DFT results

compound; symmetry; system; functional; remark; result
BN; F-43m; Zn on B's site, charge 0, spin 1/2, about C3v symmetry, nucleus: B with 4 N at 1.50 to 1.58 Å, 3.19 Å from the atom with the most spin, mean of 6 alike; DFT-HSE06; in a test radical the isotropic part was over 25% off the all-electron value; "smallest-magnitude principal value of the ¹¹B hyperfine tensor -1.36 MHz; ¹¹B principal hyperfine component A2 (intermediate in magnitude) -2.30 MHz; largest-magnitude principal value of the ¹¹B hyperfine tensor -2.87 MHz; core polarisation term of the ¹¹B isotropic HFCC 0.15 MHz"
hydroxylated α-Al2O3(0001) surface with 15.3 nm⁻² of bridging OH; -; "reaction O-H* + (O)2SiH(NMe2)* → (O)3SiH* + HNMe2 (later ligand exchange; following O-H* + SiH(NMe2)3 → O-SiH(NMe2)2* + HNMe2 and then O-H* + O-SiH(NMe2)2* → (O)2SiH(NMe2)* + HNMe2; the grafted Si is bonded to two O of the surface), 1.37 nm² surface cell"; rev-vdW-DF2//r2SCAN+rVV10; "r2SCAN+rVV10 missed its lab check on barriers; a higher saddle may lie on the way"; barrier height ΔE‡ 0.72 eV
periclase (magnesium oxide); -; gold at the magnesium position, charge +1, spin 1, about Oh symmetry, nucleus: O with 5 Mg at 2.09 to 2.14 Å and 1 Au at 2.17 Å, 2.17 Å from the atom with the most spin, mean of 6 alike; DFT-HSE06; -; p-orbital spin population in the atom's PAW sphere 0.149 electrons
hydroxylated m-HfO2(-111) with 2.3 terminal and 2.3 bridging OH per nm²; -; reaction O-H* + GaCl3 → O-GaCl2* + HCl (first ligand exchange), 1.31 nm² surface cell; r2SCAN+rVV10; -; "position of the slab's highest filled level on the vacuum scale prior to the reaction step -7.02 eV; lowest unoccupied energy level of the starting slab with respect to vacuum -2.18 eV; slab HOMO energy vs. vacuum after reaction (any gas-phase product removed) -7.40 eV; E_LUMO − E_vac of the slab after reaction, with any gaseous byproduct removed -2.58 eV"
In-Ga-Zn oxide (amorphous, 3:1:1 metal atomic ratio); -; O atom (neighbours In at 2.05 Å (which has 6 O), In at 2.05 Å (6 O), In at 2.11 Å (6 O)), sample 7, generated by quenching, no defect introduced, smeared by 1 eV, energy axis anchored to the peak position measured for ZnO; LAK with a full core hole on r2SCAN geometries; "such values missed their lab check; a learned potential made the glass"; "O K-edge absorption onset at a cross section of 0.25 Mb 531.27 eV; centroid energy of the O K-edge absorption spectrum between 528 and 548 eV 538.39 eV; E_peak (O K-edge XAS, peak 1 of 2) 532.8 eV; energy of the 2nd of 2 maxima in the oxygen K-edge X-ray absorption spectrum 538.2 eV"
4H-silicon carbide; -; silver in an interstitial position, 4H polytype, charge 0, spin 1/2, about Cs symmetry, nucleus: Si with 4 C at 1.87 to 1.90 Å and 1 Si at 2.55 Å, 2.55 Å from the atom with the most spin, mean of 2 alike; DFT-HSE06; "this charge is never the stable one; the isotropic part lacks core polarization"; "isotropic part of the ²⁹Si hyperfine tensor -30.1 MHz; anisotropic ²⁹Si hyperfine constant b (A∥ = a + 2b) -0.43 MHz"
SiO2 on GaN(1-100); -; "N atom (bonded to 4 Ga at 1.92 to 1.99 Å; 3.3 Å from the defect's centre; 3.5 Å into the GaN from the interface) at an N vacancy (charge -1; 4.4 Å into the GaN from the interface) in a stack"; r2SCAN ΔSCF on HSE06 geometries; "atoms' shifts narrowly missed their lab check; one small model of the interface"; N 1s XPS chemical shift relative to the average binding energy inside defect-free GaN -0.65 eV
TiB2 (titanium diboride); #191; iridium at the boron position, rich limits from the elemental reference phases or the onset of spontaneous vacancy formation, neglecting secondary compound phases; DFT-r2SCAN; "not checked against measurements; may not be converged with the cell's size"; "dissolution energy of Ir from bulk Ir (Ti-rich) 4.59 eV; dissolution energy of Ir from bulk Ir (B-rich) 6.27 eV"
Ga-Zn-O in the amorphous phase (Ga:Zn at. ratio 5:1); -; "Zn atom (bonded to 5 O; to 6 O without the defect; 2.71 Å from the defect) at interstitial H (charge -1; as a hydroxyl; nearest metals Ga at 2.3 Å, Ga at 2.4 Å, Ga at 2.4 Å, Zn at 2.7 Å and Ga at 3.1 Å)"; HSE06 on r2SCAN geometries; "such values missed their lab check; a learned potential made the glass; metals trap two of the electrons; includes a lasting rearrangement of the glass"; ⁶⁷Zn NQCC (C_Q) -14.0 MHz
HCHO* → HCO* + H* on Mo(110) precovered with 6.2 I/nm²; -; 1.12 nm² surface supercell; harmonic transition-state theory on r2SCAN+rVV10//rev-vdW-DF2; the same calculation in rev-vdW-DF2 missed its lab check on clean surfaces' barriers; "log10(kf/s⁻¹) at 200 °C 10.4; log10(kf/s⁻¹) at 300 °C 10.9; log10(kf/s⁻¹) at 400 °C 11.2; log10 kb (s⁻¹ per site, unit coverages) at 300 °C 3.3"
P (phosphorus); #64; cleavage on the (001) plane, black-P (A17) type, a < c < b, cut between atomic planes 0.76 Å apart; r2SCAN+rVV10; -; "unrelaxed E_sep (opening δ = 1.05 Å) 0.949 J/m²; unrelaxed E_sep (opening δ = 1.4 Å) 1.291 J/m²; unrelaxed E_sep (opening δ = 1.9 Å) 1.636 J/m²; unrelaxed E_sep (opening δ = 2.6 Å) 1.825 J/m²; unrelaxed E_sep (opening δ = 3.6 Å) 1.914 J/m²; decohesion energy for complete rigid separation 2.005 J/m²"
gas-phase conversion of YCl3 to Y(SiCl3)Cl2 via silylation by SiHCl3 with release of HCl; -; -; PBE0-D3(BJ)//ωB97X-D3(BJ); "not checked against measurements; a species has a lower isomer; an atom bridges the metal and another atom in the product"; heat of reaction ΔH at 298 K 141.0 kJ/mol
Ge(100)-(2×1), SH + H on every dimer, non-alternating (all SH on the same side of the dimer row); -; reaction S-H* + InMe3 → S-InMe2* + CH4 (first ligand exchange), surface cell area 1.28 nm²; RPBE//r2SCAN+rVV10; not checked against measurements; "E_ads before reaction (negative = bound) 0.22 eV; net reaction energy including product desorption, from separated reactants to separated products -1.54 eV; energy change from separated reactants to products still adsorbed on the surface -1.45 eV; energy cost of desorbing the gaseous product from the surface -0.09 eV"
SiHCl2* dissociation to SiCl2* + H* over Si-terminated HfSi(210) (lattice constants b < c < a); -; -; harmonic transition-state theory on r2SCAN+rVV10//rev-vdW-DF2; the same calculation in rev-vdW-DF2 missed its lab check on barriers; "log10(kf/s⁻¹) at 200 °C 7.6; log10(kf/s⁻¹) at 300 °C 8.6; log10(kf/s⁻¹) at 400 °C 9.3; log10 kb (s⁻¹ per site, unit coverages) at 300 °C 10.3"
gas-phase dissociation P(SiMe3)Cl2⁻ → PCl2⁻ + SiMe3; -; -; ωB97M-V//ωB97X-D3(BJ); not checked against measurements; D(0 K) 2.56 eV
Si(100)-(2×1), with one NH2 and one H on each dimer, and every NH2 on the same side of the row; -; "surface N atom (bonded to 2 H, and to Si of the adsorbate; donating an H bond to N; 1.3 Å above the adsorbate-free surface's top heavy atom) beside reacted Si2H6 (split into H5NSi (with NH2 from the slab, with no bond to the surface) and SiH3 (on Si)), coverage 0.85 per nm²"; r2SCAN on r2SCAN+rVV10 geometries; other products may be lower; "Bader effective charge of nitrogen in the ground state -1.67 e; final-state Bader charge of N, including the core-hole charge -1.46 e"
amorphous In-Ga oxide (In:Ga = 1:2); -; "Ga atom (bonded to 4 O; 3.12 Å from the defect) at interstitial H (charge -1; as a hydroxyl; nearest metals Ga at 2.4 Å, In at 2.7 Å, Ga at 2.8 Å, Ga at 3.1 Å and Ga at 3.2 Å)"; DFT-r2SCAN; "not checked against measurements; a learned potential made the glass; metals trap two of the electrons, and in HSE06 such forms are almost never as stable as charge +1; includes a lasting rearrangement of the glass; without the cell's charged background, about 0.2 eV higher per unit of positive charge; with the core hole its sign may differ"; "initial-state Ga 1s binding energy relative to the average for gallium in the defect-free film -0.02 eV; defect-induced initial-state shift in the Ga 1s binding energy of the same atom 0.33 eV"
amorphous SiCN:H with a hydrogen content of 21 at.% (simulation cell Si46N32C26H28); -; reaction Si-H + HCl → Si-Cl + H2 of one molecule with one Si-H bond, at one 1.49 Å bond picked as typical, with the attacked Si bonded to 1 H, 1 N and 2 C, and the leaving H to 1 Si, with the molecule beside it, before it reacts; r2SCAN+rVV10; "the glass is a bond-switching model; other bonds change too"; "Bader charge on Si at the site of attack 2.76 e; net atomic charge of the leaving H from Bader analysis -0.68 e; Bader charge of the chlorine from the molecule -0.30 e; atoms-in-molecules (AIM) net charge of the transferred hydrogen 0.28 e"
reaction Rh(CH2CHCHCH2)(Cp)* → Rh(Cp)* + CH2CHCHCH2* on Rh(111) precovered with 12.7 H per nm²; -; 1.57 nm² surface supercell; RPBE//rev-vdW-DF2; "no saddle was found on the path; the clean surface's value is doubtful"; coverage-induced shift of the proposed path's energy maximum (vs. clean surface, gas-phase reference) 1.63 eV
hydroxylated α-cristobalite SiO2(101) (single silanols, 4.9 OH/nm²); -; "reaction O-SiCl3* + H2O2 → O-SiCl2(OOH)* + HCl (co-reactant's ligand exchange; following O-H* + SiCl4 → O-SiCl3* + HCl; the grafted Si is bonded to one O of the surface), 1.63 nm² surface cell"; transition-state theory on rev-vdW-DF2//r2SCAN+rVV10; r2SCAN+rVV10 missed its lab check on barriers; "log_10 r for barrier crossing from the gas phase (r in s⁻¹ per unoccupied site, p = 1 Torr, T = 100 °C) -1.7; log_10 r for barrier crossing from the gas phase (r in s⁻¹ per unoccupied site, p = 1 Torr, T = 200 °C) -1.5; log_10 r for barrier crossing from the gas phase (r in s⁻¹ per unoccupied site, p = 1 Torr, T = 300 °C) -1.2; log_10 r for barrier crossing from the gas phase (r in s⁻¹ per unoccupied site, p = 1 Torr, T = 400 °C) -1.1; log10 k for the surface reaction of the adsorbed reactant (k in s⁻¹, 100 °C) 1.5; log10 k for the surface reaction of the adsorbed reactant (k in s⁻¹, 200 °C) 3.4"
hydroxylated hexagonal La2O3(0001) with a surface OH concentration of 10.0 × 10¹⁴ cm⁻²; -; reaction O-H* + InMe3 → O-InMe2* + CH4 (first ligand exchange), surface cell area 1.20 nm²; r2SCAN+rVV10; -; "Bader charge of the reacting O atom at the transition state -1.34 e; Bader charge of the reacting H atom at the transition state 0.53 e; Bader charge of the reacting In atom at the transition state 1.48 e; Bader charge of the reacting C atom at the transition state -0.45 e"
interstitial H in amorphous In-W oxide (In:W = 5:1); -; mean over samples, Fermi level at the conduction band minimum, against ½H2; DFT-HSE06; "a learned potential made the glass; not checked against measurements; single trapped electrons weren't searched, and may be lower in hybrids"; "min. E_f over sites (charge state +1) -0.93 eV; minimum E_form over sites (q = -1, non-hydride structures omitted at q = -1) 0.42 eV"
diffusion of the interstitial N in bulk C11b WSi2; -; -; RPBE; not checked against measurements; Em 0.81 eV
reaction AlH(N(CH3)2)2* → Al(N(CH3)2)2* + H* on Al/Cu-terminated θ-CuAl2(101); -; -; r2SCAN+rVV10//rev-vdW-DF2; this method puts whole depositions too far uphill; reaction energy at infinite separation of the adsorbed species 0.07 eV